DFT results

DFT (LDA) predicts that the (110) surface plane of NbFeCoSi (space group F-43m) (4.1 Å thick film) has a D(E) averaged from about 0.2 eV below to about 0.2 eV above E<sub>F</sub> of 0.915 states/eV per atom and a max. atomic spin moment m<sub>s</sub> of 0.000 μB.
DFT (PBE) gives In<sub>2</sub>AsSb (space group P3m1) a B<sub>0</sub> of 41 GPa.